Calculated properties

- (111) face of TiN with NH filling all positions of the missing next nitrogen layer, O atom (bonded to C and Al; accepting an H bond from N) of intact adsorbed AlMe2(OiPr), adsorbed at an areal density of 1.08/nm²: PBEsol ΔSCF on r2SCAN+rVV10 geometries (remark: not checked against measurements; an idealized termination; the hole is probably overscreened in this small cell) core-level O 1s binding-energy shift (relative to O bonded to C and Al in gaseous AlMe2(OiPr), after adding the adsorbate-free surface's work function) -2.99 eV
- monoclinic ZrO2 (space group P21/c), C on O's site next to Ga on Zr's site, charge +3, on the O site with 3 Zr at 2.05 to 2.16 Å, atom: O with 1 C at 1.28 Å and 2 Zr at 2.17 to 2.43 Å, 1.3 Å from the defect: HSE06 ΔSCF on r2SCAN geometries (remark: such values missed their lab check) O 1s core-level shift relative to the same site in the perfect crystal 3.48 eV, O 1s binding energy minus its site-averaged value in the defect-free lattice 3.23 eV
- amorphous HfO2 with 6.7 OH per nm², O atom (bonded to S, and to Hf of the surface) of intact adsorbed SOCl2, coverage 0.84 per nm²: PBEsol ΔSCF on r2SCAN+rVV10 geometries (remark: not checked against measurements; one small patch, and a learned potential made the glass; at best metastable, as a reacted form is lower) O 1s core-level shift (CLS) from the line of O bound to S in gas-phase SOCl₂ -1.77 eV
- amorphous In-Ga-Zn-O (In:Ga:Zn = 3:1:2), O atom (of a hydroxyl; neighbours Zn at 2.14 Å (which has 4 O), In at 2.22 Å (6 O), Zn at 2.23 Å (5 O); H at 0.965 Å; 0.97 Å from the defect) at interstitial H (charge -1; as a hydroxyl; nearest metals Ga at 2.6 Å, In at 2.7 Å, In at 2.7 Å, Zn at 2.8 Å and Zn at 2.8 Å): r2SCAN ΔSCF (remark: a learned potential made the glass; metals trap two of the electrons, and in HSE06 such forms are almost never as stable as charge +1; includes a lasting rearrangement of the glass; without the cell's charged background, about 0.2 eV higher per unit of positive charge) O 1s core-level binding energy shift relative to the O average in the defect-free film 1.24 eV
- pristine hexagonal La₂O₃(0001), surface O atom (bonded to 4 La; 0.9 Å below the adsorbate-free surface's top heavy atom) beside reacted SiCl4 (split into Cl3Si (on La and O) and Cl (on La)), adsorbed at an areal density of 0.83/nm²: HSE06 ΔSCF on r2SCAN+rVV10 geometries (remark: its lab check passed, but had no case like this; the substrate's O line converged slowly; other products may be lower; a little less sure, as it converged slowly) binding energy offset of the oxygen 1s photoemission peak from the substrate's own peak -0.21 eV
- amorphous Ga-Zn oxide (Ga:Zn = 1:1), O atom (neighbours Ga at 1.79 Å (which has 4 O), Ga at 1.81 Å (5 O), Zn at 2.03 Å (4 O)), defect-free, quenched sample 3: r2SCAN ΔSCF (remark: not checked against measurements; a learned potential made the glass) O 1s core-level binding energy shift relative to the O average in the defect-free film -0.67 eV
- Al₂O₃(0001) (α phase, clean surface), O atom (bonded to W, and to Al of the surface) of intact adsorbed WOCl4, adsorbed at an areal density of 0.73/nm²: HSE06 ΔSCF on r2SCAN+rVV10 geometries (remark: not checked against measurements; partly dissociated, with a bond stretched by over 18%; at best metastable, as a reacted form is lower; a bond of the surface opens; less sure, as electrons probably drifted into a level that the hole pulls down) O 1s core-level shift (CLS) from the line of O bound to W in gas-phase WOCl₄ -1.33 eV
- a-InZnO (In:Zn = 2:1), O atom (neighbours Zn at 1.98 Å (which has 4 O), In at 2.11 Å (5 O), In at 2.16 Å (5 O), In at 2.22 Å (5 O)), defect-free, melt-quenched sample 4: r2SCAN ΔSCF (remark: not checked against measurements; a learned potential made the glass) O 1s core-level binding energy shift relative to the O average in the defect-free film 0.57 eV